formula & space group & system & functional & remark & result \\
\hline
bare Ru(0001) & - & band of the symmetric C-H stretch of CH3 bonded to three Ru (2 modes per cell) at the reacting site before the step AlMe2* → AlMe* + Me* (earlier: AlMe3 monomer dissociates at its bond to Me), 1.0 nm² cell & DFT-PBEsol & not checked against measurements; one Me had left the Al atom beforehand, which the equation doesn't show; other bonds also changed, which the equation doesn't show & infrared intensity per cell for polarization perpendicular to the surface 0.2 km/mol \\
interstitial hydrogen in the Σ5 (310)[001] symmetrical tilt grain boundary of face-centred cubic Cu & - & GB doped with 1 H per 0.20 nm², tension along z (GB normal) at 0 K, εxx = εyy = 0, 40-site bicrystal, min. width 3.6 Å, inter-GB distance 12 Å, εzz referred to the undoped bicrystal length, σzz > 0 for tension & DFT-PBEsol & - & normal stress at 0% strain -1.4 GPa; normal stress at 3% strain 4.3 GPa; normal stress at 6% strain 8.4 GPa; normal stress at 9% strain 12.2 GPa; normal stress at 12% strain 15.3 GPa; normal stress at 15% strain 17.2 GPa \\
Ge(100)-(2×1), with one OH and one H on each dimer, and every OH on the same side of the row & - & reaction O-H* + Si2Cl6 → O-Si(SiCl3)Cl2* + HCl (first ligand exchange; SiCl3 = trichlorosilyl), 1.28 nm² cell & ωB97M-V//r2SCAN+rVV10 & not checked against measurements & energy of adsorption before reaction, with negative values for bound states -0.91 eV; reaction energy ΔE, separated reactants → separated products -0.75 eV; E_rxn with the gaseous product still adsorbed, relative to the separated reactants -1.07 eV; E_des (product) 0.32 eV \\
4H-silicon carbide & - & Ti–Al defect pair (Ti_Si–Al_Si), 4H polytype, charge -1, on the Si site with 4 C at 1.89 to 1.90 Å and the Si site with 4 C at 1.88 to 1.89 Å, atom: C with 2 Si at 1.84 Å, 1 Ti at 1.97 Å and 1 Al at 1.98 Å, 2.0 Å from the defect & HSE06 ΔSCF on r2SCAN geometries & such values missed their lab check & C 1s core-level shift relative to the same site in the perfect crystal -1.37 eV; C 1s XPS chemical shift vs. the mean of all carbon sites in the defect-free crystal -1.35 eV \\
Sb adatom on bare WC(0001), W-terminated & - & - & r2SCAN+rVV10 & - & minimum adatom–W distance at the TS of the lowest-barrier hop 2.61 Å; height h at the TS of the most favorable hop, above the top atom of the clean surface 2.25 Å; q_Bader(TS), lowest-barrier hop -0.34 e; absolute value of the Hirshfeld-projected spin moment on the adatom, easiest-hop TS 0.00 Bohr magnetons \\
H-containing As vacancy near the interface of Al₂O₃ on an As-terminated In₀.₅Ga₀.₅As(001) surface & - & d = 1.1 Å into In₀.₅Ga₀.₅As, interface 1: upper As-term. In₀.₅Ga₀.₅As(001)/Al₂O₃ & DFT-HSE06 & one site in one model; its depth differs with its charge; not checked against measurements & Eb(H) at constant q = 0 (vs. free H atom, Eb > 0 means bound) 2.49 eV \\
(110) face of bare tantalum & - & ordered monolayer of the thiol C6H5F9S (R-SH → RS* + ½ H2, R = 1H,1H,2H,2H-perfluorohexyl) & r2SCAN+rVV10 on rev-vdW-DF2 geometries & this kind of calculation missed its lab check & molecular areal density of lowest energy per molecule (candidates 2.61, 3.26 and 3.72) 3.26 molecules/nm² \\
dried a-SiO₂ with strained, exposed Si atoms and 1.4 free OH groups per nm² & - & N atom (bonded to 2 C and Zr, and to Si of the surface) of intact adsorbed Zr(NEtMe)4, adsorption density 0.69 nm⁻² & HSE06 ΔSCF on r2SCAN+rVV10 geometries & not checked against measurements; one small patch, and a learned potential made the glass; the surface is metastable, as it has a lower form; at best metastable, as a reacted form is lower & ΔBE(N 1s) vs. N bonded to 2 C and Zr in Zr(NEtMe)4(g) 1.92 eV \\
a-GaZnO (Ga:Zn = 5:1) & - & O atom (bonded to 3 Ga; 2.85 Å from the defect) at an O vacancy (charge 0; the missing O was bonded to 3 Ga; nearest metals Ga at 1.5 Å, Ga at 1.5 Å, Ga at 2.0 Å, Ga at 3.2 Å and Zn at 3.3 Å) & LAK on r2SCAN geometries & such values missed their lab check; a learned potential made the glass & ¹⁷O quadrupolar coupling constant C_Q 5.69 MHz \\
wurtzite AlN & P63mc & Pt on Al's site, charge -2, spin 1/2, about C1 symmetry, nucleus: N with 3 Al at 1.81 to 1.85 Å and 1 Pt at 2.17 Å, 2.17 Å from the atom with the most spin & DFT-HSE06 & - & smallest-magnitude principal value of the ¹⁴N hyperfine tensor 7.57 MHz; principal component of A(¹⁴N) with the second-largest magnitude 7.77 MHz; A(¹⁴N) principal value (largest in magnitude) 22.9 MHz; core-polarization contribution to the ¹⁴N isotropic hyperfine coupling constant -4.69 MHz \\
the gas-phase dissociative ionization e⁻ + YH(tBu)2 → Y(tBu)2 + H⁺ + 2 e⁻ & - & - & ωB97M-V//ωB97X-D3(BJ) & not checked against measurements & thermochemical reaction threshold ΔE(0 K) 16.63 eV \\
hydroxylated α-Al₂O₃(0001) surface with 15.3 bridging OH groups per nm² & - & band of the O-H stretch of weakly hydrogen-bonded OH bonded to two Al (the higher in wavenumber of 2 such; one mode per cell) at the reacting site before the step O-H* + O-SiMe2(NMe2)* → (O)2SiMe2* + HNMe2 (earlier: SiMe2(NMe2)2 binds at O-H and loses NMe2 as HNMe2), 1.4 nm² per periodic cell & rev-vdW-DF2 & such values missed their lab check in r2SCAN+rVV10 & harmonic normal-mode frequency 3756 cm^-1 \\
zincblende boron nitride & - & vacancy–C defect pair (V_B–C_N), charge 0, spin 1, about C3v symmetry, nucleus: B with 4 N at 1.53 to 1.58 Å, 1.53 Å from the atom with the most spin, mean of 6 alike & DD-PBE0 on HSE06 geometries & - & ¹¹B isotropic HFCC -7.51 MHz; axial part b of the boron-11 hyperfine tensor (where A∥ = a + 2b) 1.44 MHz; integrated spin magnetization in the atom's Voronoi volume -0.003 electrons \\
amorphous In-Ga-Zn oxide (In:Ga:Zn = 1:4:1) & - & O atom (neighbours Ga at 1.84 Å (which has 4 O), Zn at 2.03 Å (4 O), In at 2.07 Å (5 O)), defect-free, quenched sample 6, 1 eV broadening, energy scale calibrated to ZnO's measured peak & r2SCAN with half a core hole & such values missed their lab check; a learned potential made the glass & leading-edge position of the O K-edge XAS at σ_abs = 0.25 Mb 531.68 eV; E_centroid (O K-edge XAS, 528–548 eV) 538.77 eV; O K-edge NEXAFS peak position (1st of 3) 533.7 eV; E_peak (O K-edge XAS, 2nd of 3 peaks) 536.9 eV; energy of the 3rd of 3 absorption maxima at the oxygen K edge 538.8 eV \\
homogeneous gas-phase protolytic reaction between In(CH₃)₃ and HBr producing In(CH₃)₂Br and CH₄ & - & - & PW6B95-D3(BJ)//ωB97X-D3(BJ) & the same calculation in ωB97M-V missed its lab check on activation energies & ΔH‡ (298 K, singlet path, vs. separated reactants) 2.6 kJ/mol \\
reaction Hf(NH2)Cp2Cl2* → Hf(HCl)Cp2(NH)Cl* on Hf/N-terminated HfN(100) & - & - & optB88-vdW//rev-vdW-DF2 & this method puts whole depositions too far uphill; an adsorbate's ring lies on the surface, and has nearly left its metal & surface reaction energy ΔE, each adsorbate in its own cell 1.54 eV \\
atomic N on Rh(111) pre-covered by 1,1,1,5,5,5-hexafluoropentane-2,4-dionate at 1.3 per nm² & - & 1.57 nm² cell, hfac: hexafluoroacetylacetonate & r2SCAN+rVV10//rev-vdW-DF2 & the same calculation in rev-vdW-DF2 missed its lab check on clean surfaces; the slab's lower magnetic state isn't used; the clean surface's cell may differ in width & weakening of adsorption relative to the clean surface (positive if weaker) 0.06 eV \\
the transition state for diffusion of F into the Si-terminated tetragonal MoSi2(112) surface & - & the most weakly bound atom of an adsorbed layer of 9.7 F atoms/nm² (8 per cell), with the others left on the surface, between its most stable site up to 2.15 Å deep and that 2.15 to 4.3 Å deep & rev-vdW-DF2 & a whole plane shifted sideways, so it may depend on the slab's size & Δz of F from the topmost clean-surface atoms (positive outward) -3.33 Å; nearest-neighbor F–Si distance 1.75 Å; nearest-neighbor F–Mo distance 2.04 Å; distance d_F–F to the nearest neighbouring F of the overlayer 4.51 Å; atoms-in-molecules (AIM) charge of fluorine -0.95 e \\
CH₃CHC(ads) → CH₂CHC(ads) + H(ads) on Al-terminated Ni₂Al₃(101̄1) & - & - & rev-vdW-DF2 & not checked against measurements & surface reaction energy ΔE, each adsorbate in its own cell 0.05 eV \\
monoclinic gallium oxide & - & Li–Li defect pair (Li_Ga–Li_Ga), charge -1, spin 1/2, on the Ga site with 4 O at a mean 1.84 Å and the Ga site with 4 O at a mean 1.84 Å, about C2 symmetry, nucleus: Li with 4 O at 1.87 to 2.10 Å, part of the defect, 1.91 Å from the atom with the most spin, mean of 2 alike & r2SCAN on HSE06 geometries & - & isotropic hyperfine constant a(⁷Li) -2.17 MHz; lithium-7 axial hyperfine parameter (A∥ − a_iso)/2 1.91 MHz; integrated spin magnetization in the atom's Voronoi volume -0.002 electrons \\
monoclinic IGZO & P2/m & vacancy–W defect pair (V_Zn–W_In), Ga and Zn ordered in rows, charge 0, spin 1/2, on the In site with 6 O at a mean 2.19 Å, about C1 symmetry, nucleus: In with 6 O at 2.15 to 2.23 Å, 3.34 Å from the atom with the most spin & r2SCAN on HSE06 geometries & sensitive to the k-mesh & indium-115 quadrupole coupling constant eQV_zz/h 199 MHz; integrated spin magnetization in the atom's Voronoi volume 0.019 electrons \\
clean Cu₂O(111) & - & Cl atom (in Cl3Si; bonded to Si; one of 2 alike) of reacted SiCl4 (split into Cl3Si (on Cu and O) and Cl (on Cu)), adsorption density 0.81 nm⁻² & HSE06 ΔSCF on r2SCAN+rVV10 geometries & not checked against measurements; another termination may be more stable; the surface is metastable, as it has a lower form; includes a rearrangement of the slab; other products may be lower; less sure, as electrons probably drifted into a level that the hole pulls down & chemical shift ΔEb of the chlorine 2p3/2 binding energy relative to chlorine bonded to silicon in SiCl₄ vapour -1.14 eV \\
hydroxylated (1̄11) face of monoclinic-phase HfO₂ with singly coordinated OH at 2.3 nm⁻² and bridging OH at 2.3 nm⁻² & - & band of the bend of OH bonded to two Hf (the lower in wavenumber of 2 such; 2 modes per cell) at the reacting site before the step O-H* + MoF6 → O-MoF5* + HF, 1.3 nm² per periodic cell & DFT-PBEsol & not checked against measurements; other bonds also changed, which the equation doesn't show & infrared intensity per cell for polarization perpendicular to the surface 43 km/mol \\
bare Pd(111) & - & surface Pd atom (bonded to 9 Pd, and to Cl of the adsorbate; 0.1 Å above the adsorbate-free surface's top heavy atom; one of 6 alike) beside the adsorbed product of the step WCl5 → WCl4* + Cl*, coverage 0.95 per nm² & r2SCAN on r2SCAN+rVV10 geometries & the product may have lower forms & ground-state partial charge on Pd from Bader analysis 0.07 e; Bader charge on core-ionised Pd, counting the hole's positive charge 0.24 e; highest minus lowest initial-state Pd 3d5/2 core-level shift (CLS) among like atoms 0.24 eV \\
zinc-blende GeSi & F-43m & Sr on Si's site, ordered model, neutral, Sr relaxed off the site, like an interstitial beside a vacancy, 1e20 defects/cm³ & r2SCAN + T-matrix and Boltzmann transport & this method missed its lab check; rough, as its electronic state depends on the k-points; the real, disordered material conducts heat much less well; rough, as an atom is too loosely held to be harmonic; sensitive to a small gap between the defect's levels & average phonon-defect relaxation rate 1/τ at 0.5 THz, mass mismatch only 0.0067 ns⁻¹; average phonon-defect relaxation rate 1/τ at 1 THz, mass mismatch only 0.12 ns⁻¹; average phonon-defect relaxation rate 1/τ at 1.5 THz, mass mismatch only 0.84 ns⁻¹; average phonon-defect relaxation rate 1/τ at 2 THz, mass mismatch only 5.0 ns⁻¹; average phonon-defect relaxation rate 1/τ at 3 THz, mass mismatch only 35 ns⁻¹; average phonon-defect relaxation rate 1/τ at 4 THz, mass mismatch only 16 ns⁻¹ \\
amorphous In-Ga-Zn oxide (In:Ga:Zn = 1:2:1) & - & In atom (bonded to 4 O and 1 H; to 5 O without the defect; 2.26 Å from the defect) at an O vacancy holding one H (charge +1; as H on metal; the missing O was bonded to 2 In and 1 Ga; nearest metals Ga at 1.9 Å, In at 2.3 Å, In at 2.3 Å, Zn at 3.0 Å and In at 3.7 Å) & DFT-r2SCAN & such values missed their lab check, which had only other elements; a learned potential made the glass & ¹¹⁵In quadrupole coupling C_Q (eQV_zz/h) -275 MHz; asymmetry ηQ of the quadrupole coupling tensor 0.25 \\
reaction Mo((CH3)3CN)2Cl2* + O* → Mo(CH3C(CH2)(CH3)N)((CH3)3CN)Cl2* + OH* on Mo(110) precovered with 9.1 O per nm² & - & slab cell with a surface area of 1.75 nm² & harmonic transition-state theory on optB88-vdW//rev-vdW-DF2 & the same calculation in rev-vdW-DF2 missed its lab check on clean surfaces' barriers; an adsorbed state may be short-lived; it may split as it lands; may be too fast, as any rise to the separated fragments isn't counted & log10 k_fwd (s⁻¹ per site, unit coverages) at 200 °C -6.4; log10 k_fwd (s⁻¹ per site, unit coverages) at 300 °C -3.2; log10 k_fwd (s⁻¹ per site, unit coverages) at 400 °C -1.0 \\
clean InAs(110) & - & surface As atom (bonded to H and 3 In; 0.4 Å below the adsorbate-free surface's top heavy atom) beside the adsorbed product of the step H2S → SH* + H* (H2S dissociates at a bond to H), adsorption density 0.64 nm⁻² & HSE06 ΔSCF on r2SCAN+rVV10 geometries & its lab check passed, but had no case like this; the product may have lower forms & As 3d5/2 binding energy shift relative to the substrate peak 0.60 eV \\
aqueous cleavage of the Si-N bond of the silicon oxynitride cluster model Si(OSiH₃)₂(NH₂)-NHSiH₃ by OH⁻ with N(CH₃)₄⁺ & - & associative mechanism, not the lowest pathway located, 3 additional explicit waters, preformed etchant complex at 1 mol/L & ωB97M-V/C-PCM//B3LYP-D4 & this method missed its lab check; ωB97M-V's Si-N barriers are far below those from measured etch rates & overall free-energy barrier ΔG‡ (25 °C, largest climb from the reactants or any earlier minimum) 64.4 kJ/mol \\
rocksalt tantalum carbide & - & Nb–vacancy pair moving on the Ta sublattice, path: the lowest for long-range travel & RPBE & a rival form or path lies close; not checked against measurements & lowest principal component of the activation elastic dipole tensor, transition state minus the orientation average of the ground state (positive if the crystal expands) 1.5 eV; intermediate principal value of the saddle-point elastic dipole tensor relative to the orientation-averaged ground state (positive = expansive) 9.8 eV; largest eigenvalue of ΔPij = Pij(saddle) − ⟨Pij(ground state)⟩ averaged over orientations (positive for lattice expansion) 34.4 eV \\
gaseous InCl2(NC4H8) & - & name: dichloro(pyrrolidino)indium & binary-encounter-Bethe (BEB) theory on G0W0 levels//ωB97X-D3(BJ) & not checked against measurements & total electron-impact ionization cross section Q_ion(70 eV) 23.8 Å²; total electron-impact ionization cross section Q_ion(100 eV) 23.2 Å²; total electron-impact ionization cross section Q_ion(200 eV) 18.5 Å²; total electron-impact ionization cross section Q_ion(500 eV) 10.9 Å²; total electron-impact ionization cross section Q_ion(1000 eV) 6.67 Å² \\
aqueous conversion of [TiCl(OH)3(H2O)2]⁻ (distorted octahedral, doublet) to [TiCl(OH)3(H2O)]⁻ (trigonal bipyramidal, doublet) & - & water gained or lost referenced to the liquid & r2SCAN-D4/SMD//B3LYP-D4 with no outer waters & not checked against measurements & standard Gibbs energy difference (products − reactants) at 25 °C -8.7 kJ/mol \\